Simulation summary

V5W4Ru (space group P4/mmm, no. 123) by r2SCAN → formation enthalpy -0.16 eV/atom